DFT results

A neutral In antisite on the Al site (InAl) (site 1 of 2) in Al-In compound Al3In in I4/mmm, #139 (36-atom supercell) was studied in DFT-r2SCAN, where its DOS within ~0.4 eV of E_F equals 0.419 states/eV per atom.

Cu replacing Ni (CuNi) in fluorite-type nickel disilicide (12.5% Cu-doped) was studied in DFT-PBEsol, where its DOS within ~0.4 eV of E_F equals 0.304 states/eV per atom.

Within DFT-PBEsol, Sn replacing Ga (SnGa) in copper gallium sulfide in R-3m, #166 (1 out of 7) is found to have a DOS within ~0.4 eV of E_F of 0.351 states/eV per atom.

alpha-zirconium was studied in DFT (LDA), where its DOS within ~0.4 eV of E_F equals 1.228 states/eV per atom.